When a pair made of an oxygen interstitial and tungsten substituting for hafnium (O_i–W_Hf) in HfZrO4 (space group Pc) (polar orthorhombic phase, Hf and Zr in alternate (001) planes, charge +1, spin 1/2, about C1 symmetry, nucleus: O with 1 Hf at 1.97 Å and 2 Zr at 2.01 to 2.08 Å, 2.48 Å from the atom with the most spin) is calculated with HSE06 hybrid DFT (remark: this charge is never the stable one), the isotropic ¹⁷O hyperfine coupling a is -2.82 MHz, the axial ¹⁷O hyperfine coupling b (A∥ = a + 2b) is -2.40 MHz, the quadrupole coupling eQVzz/h of ¹⁷O is 1.10 MHz, the field-gradient asymmetry η is 0.65, the net spin on the atom (in its Voronoi cell) is 0.011 electrons and the net p spin on the atom (in its PAW sphere) is 0.010 electrons. When a pair made of tungsten substituting for hafnium and silicon substituting for hafnium (W_Hf–Si_Hf) in monoclinic HfO2 (charge 0, spin 1, about C1 symmetry, nucleus: O with 1 Si at 1.70 Å, 1 W at 2.36 Å and 2 Hf at 2.42 to 2.77 Å, 2.36 Å from the atom with the most spin) is calculated with DD-PBE0 on HSE06 geometries, the isotropic ¹⁷O hyperfine coupling a is -12.8 MHz, the axial ¹⁷O hyperfine coupling b (A∥ = a + 2b) is -1.65 MHz, the quadrupole coupling eQVzz/h of ¹⁷O is -5.65 MHz and the net spin on the atom (in its Voronoi cell) is 0.043 electrons. When Pt on Zr's site in monoclinic ZrO2 (space group P21/c) (charge -3, spin 1/2, about C1 symmetry, nucleus: O with 2 Zr at 1.97 to 2.06 Å and 1 Pt at 2.21 Å, 2.21 Å from the atom with the most spin) is calculated with HSE06 hybrid DFT (remark: this charge is never the stable one), the isotropic ¹⁷O hyperfine coupling a is -91.2 MHz, the axial ¹⁷O hyperfine coupling b (A∥ = a + 2b) is -10.4 MHz, the quadrupole coupling eQVzz/h of ¹⁷O is -2.11 MHz, the field-gradient asymmetry η is 0.06, the net spin on the atom (in its Voronoi cell) is 0.081 electrons and the net s spin on the atom (in its PAW sphere) is 0.010 electrons. We ran PBEsol on HSE06 geometries on a pair made of titanium substituting for hafnium and aluminum substituting for silicon (Ti_Hf–Al_Si) in HfSiO4 (space group I41/amd) (charge +1, spin 1, about C1 symmetry, nucleus: O with 1 Si at 1.62 Å and 2 Hf at 2.11 to 2.35 Å, 2.71 Å from the atom with the most spin) and found that its isotropic ¹⁷O hyperfine coupling a is -2.04 MHz, its axial ¹⁷O hyperfine coupling b (A∥ = a + 2b) is -4.11 MHz, its quadrupole coupling eQVzz/h of ¹⁷O is 2.52 MHz and its net spin on the atom (in its Voronoi cell) is 0.055 electrons. When a pair made of germanium substituting for lanthanum and aluminum substituting for lanthanum (Ge_La–Al_La) in hexagonal La2O3 (space group P-3m1) (charge 0, spin 1/2, about C1 symmetry, nucleus: O with 1 Ge at 1.80 Å and 3 La at 2.55 to 2.71 Å, 1.8 Å from the atom with the most spin, mean of 2 alike) is calculated with DD-PBE0 on HSE06 geometries (remark: this charge is never the stable one), the isotropic ¹⁷O hyperfine coupling a is -41.4 MHz, the axial ¹⁷O hyperfine coupling b (A∥ = a + 2b) is -17.3 MHz, the quadrupole coupling eQVzz/h of ¹⁷O is -5.25 MHz and the net spin on the atom (in its Voronoi cell) is 0.101 electrons. When a pair made of lithium substituting for gallium and beryllium substituting for gallium (Li_Ga–Be_Ga) in β-Ga2O3 (charge 0, spin 1/2, on the Ga site with 4 O at a mean 1.84 Å and the Ga site with 4 O at a mean 1.84 Å, about C1 symmetry, nucleus: O with 2 Ga at 1.87 to 1.96 Å and 1 Li at 1.93 Å, with the most spin) is calculated with HSE06 hybrid DFT, the isotropic ¹⁷O hyperfine coupling a is -77.1 MHz, the axial ¹⁷O hyperfine coupling b (A∥ = a + 2b) is -103 MHz, the quadrupole coupling eQVzz/h of ¹⁷O is -8.97 MHz, the field-gradient asymmetry η is 0.71, the net spin on the atom (in its Voronoi cell) is 0.655 electrons and the net s spin on the atom (in its PAW sphere) is 0.014 electrons. When a pair made of a nitrogen antisite on the oxygen site and boron substituting for silicon (N_O–B_Si) in Si2N2O (space group Cmc21) (charge 0, spin 1, about C1 symmetry, nucleus: O with 2 Si at 1.62 to 1.63 Å, 4.86 Å from the atom with the most spin) is calculated with HSE06 hybrid DFT, the isotropic ¹⁷O hyperfine coupling a is -1.87 MHz, the axial ¹⁷O hyperfine coupling b (A∥ = a + 2b) is -0.38 MHz, the quadrupole coupling eQVzz/h of ¹⁷O is -5.41 MHz, the field-gradient asymmetry η is 0.05, the net spin on the atom (in its Voronoi cell) is 0.004 electrons and the net p spin on the atom (in its PAW sphere) is 0.003 electrons. When a pair made of an interstitial potassium atom and gallium substituting for silicon (K_i–Ga_Si) in α-quartz SiO2 (space group P3221) (charge +1, spin 1/2, about C1 symmetry, nucleus: O with 2 Si at 1.60 to 1.63 Å, 2.52 Å from the atom with the most spin) is calculated with HSE06 hybrid DFT (remark: HSE06, which gave the structure, may spread the hole too far), the isotropic ¹⁷O hyperfine coupling a is -15.5 MHz, the axial ¹⁷O hyperfine coupling b (A∥ = a + 2b) is -12.1 MHz, the quadrupole coupling eQVzz/h of ¹⁷O is -4.92 MHz, the field-gradient asymmetry η is 0.18, the net spin on the atom (in its Voronoi cell) is 0.066 electrons and the net s spin on the atom (in its PAW sphere) is 0.002 electrons. We ran HSE06 hybrid DFT on La on Al's site next to interstitial O in α-Al2O3 (space group R-3c) (charge +1, spin 1/2, about C1 symmetry, nucleus: O with 3 Al at 1.81 to 1.93 Å and 1 La at 2.16 Å, 2.4 Å from the atom with the most spin) and found that its isotropic ¹⁷O hyperfine coupling a is -4.35 MHz, its axial ¹⁷O hyperfine coupling b (A∥ = a + 2b) is -3.89 MHz, its quadrupole coupling eQVzz/h of ¹⁷O is 3.32 MHz, its field-gradient asymmetry η is 0.81, its net spin on the atom (in its Voronoi cell) is 0.018 electrons and its net s spin on the atom (in its PAW sphere) is 0.001 electrons. When Pt on Ti's site in tetragonal SrTiO3 (space group I4/mcm) (charge +1, spin 1/2, about C1 symmetry, nucleus: O with 2 Ti at 1.88 to 2.04 Å and 2 Sr at 2.66 to 2.68 Å, 4.24 Å from the atom with the most spin) is calculated with DD-PBE0 on HSE06 geometries (remark: some of the distortion may be the host's own), the isotropic ¹⁷O hyperfine coupling a is -1.91 MHz, the axial ¹⁷O hyperfine coupling b (A∥ = a + 2b) is -3.29 MHz, the quadrupole coupling eQVzz/h of ¹⁷O is -1.01 MHz and the net spin on the atom (in its Voronoi cell) is 0.019 electrons. We ran HSE06 hybrid DFT on Mg on In's site next to Sn on In's site in bixbyite In2O3 (space group Ia-3) (charge +1, spin 1/2, on the In site with 6 O at a mean 2.18 Å and the In site with 6 O at a mean 2.19 Å, about C1 symmetry, nucleus: O with 1 Mg at 2.09 Å and 2 In at 2.29 Å, with the most spin) and found that its isotropic ¹⁷O hyperfine coupling a is -48.3 MHz, its axial ¹⁷O hyperfine coupling b (A∥ = a + 2b) is -114 MHz, its quadrupole coupling eQVzz/h of ¹⁷O is -13.0 MHz, its field-gradient asymmetry η is 0.11, its net spin on the atom (in its Voronoi cell) is 0.764 electrons and its net s spin on the atom (in its PAW sphere) is 0.012 electrons. We ran DD-PBE0 on HSE06 geometries on scandium substituting for tin (Sc_Sn) in rutile SnO2 (space group P42/mnm) (charge +1, spin 1, about C2v symmetry, nucleus: O with 2 Sn at 2.06 Å and 1 Sc at 2.08 Å, 2.9 Å from the atom with the most spin, mean of 2 alike) and found that its isotropic ¹⁷O hyperfine coupling a is -3.84 MHz, its axial ¹⁷O hyperfine coupling b (A∥ = a + 2b) is -2.77 MHz, its quadrupole coupling eQVzz/h of ¹⁷O is 4.88 MHz and its net spin on the atom (in its Voronoi cell) is 0.044 electrons. We ran DD-PBE0 on HSE06 geometries on a pair made of nitrogen substituting for oxygen and lithium substituting for magnesium (N_O–Li_Mg) in MgO (charge -1, spin 1/2, about C4v symmetry, nucleus: O with 1 Li at 2.04 Å and 5 Mg at 2.04 to 2.08 Å, 4.27 Å from the atom with the most spin) and found that its isotropic ¹⁷O hyperfine coupling a is -0.41 MHz, its axial ¹⁷O hyperfine coupling b (A∥ = a + 2b) is -0.27 MHz, its quadrupole coupling eQVzz/h of ¹⁷O is 0.61 MHz and its net spin on the atom (in its Voronoi cell) is 0.001 electrons. We ran HSE06 hybrid DFT on Sc on Y's site in cubic Y2O3 (space group Ia-3) (charge +1, spin 1/2, on the Y site with 6 O at a mean 2.28 Å, about C1 symmetry, nucleus: O with 1 Sc at 2.18 Å and 3 Y at 2.27 to 2.38 Å, 2.85 Å from the atom with the most spin) and found that its isotropic ¹⁷O hyperfine coupling a is -7.71 MHz, its axial ¹⁷O hyperfine coupling b (A∥ = a + 2b) is -10.3 MHz, its quadrupole coupling eQVzz/h of ¹⁷O is 1.38 MHz, its field-gradient asymmetry η is 0.75, its net spin on the atom (in its Voronoi cell) is 0.060 electrons and its net s spin on the atom (in its PAW sphere) is 0.001 electrons. When nickel substituting for titanium (Ni_Ti) in anatase TiO2 (charge -1, spin 1/2, about D2d symmetry, nucleus: O with 2 Ti at 1.86 to 1.93 Å and 1 Ni at 1.98 Å, 1.98 Å from the atom with the most spin, mean of 4 alike) is calculated with DD-PBE0 on HSE06 geometries, the isotropic ¹⁷O hyperfine coupling a is -43.3 MHz, the axial ¹⁷O hyperfine coupling b (A∥ = a + 2b) is -6.11 MHz, the quadrupole coupling eQVzz/h of ¹⁷O is -2.78 MHz and the net spin on the atom (in its Voronoi cell) is 0.034 electrons. We ran r²SCAN on HSE06 geometries on ruthenium substituting for germanium (Ru_Ge) in rutile GeO2 (charge +1, spin 3/2, about D2h symmetry, nucleus: O with 2 Ge at 1.90 to 1.95 Å and 1 Ru at 1.91 Å, 1.91 Å from the atom with the most spin, mean of 4 alike) (remark: in a test radical the isotropic part was over 25% off the all-electron value) and found that its isotropic ¹⁷O hyperfine coupling a is -6.87 MHz and its axial ¹⁷O hyperfine coupling b (A∥ = a + 2b) is -6.25 MHz. When a pair made of an oxygen monovacancy and yttrium substituting for zirconium (V_O–Y_Zr) in zircon (ZrSiO4) (charge 0, spin 1/2, about Cs symmetry, nucleus: O with 1 Si at 1.61 Å and 2 Zr at 2.15 to 2.30 Å, 1.61 Å from the atom with the most spin, mean of 2 alike) is calculated with PBEsol on HSE06 geometries (remark: this charge is never the stable one), the isotropic ¹⁷O hyperfine coupling a is -27.4 MHz, the axial ¹⁷O hyperfine coupling b (A∥ = a + 2b) is -9.25 MHz, the quadrupole coupling eQVzz/h of ¹⁷O is -2.80 MHz and the net spin on the atom (in its Voronoi cell) is 0.057 electrons. When Li on Zn's site next to interstitial F in InGaZnO4 (space group P2/m) (Ga and Zn ordered in rows, charge -1, spin 1/2, about C1 symmetry, nucleus: O with 1 Ga at 1.86 Å and 2 Zn at 1.98 to 2.03 Å, 2.31 Å from the atom with the most spin) is calculated with HSE06 hybrid DFT, the isotropic ¹⁷O hyperfine coupling a is -57.4 MHz, the axial ¹⁷O hyperfine coupling b (A∥ = a + 2b) is -37.2 MHz, the quadrupole coupling eQVzz/h of ¹⁷O is 3.60 MHz, the field-gradient asymmetry η is 0.45, the net spin on the atom (in its Voronoi cell) is 0.217 electrons and the net s spin on the atom (in its PAW sphere) is 0.008 electrons.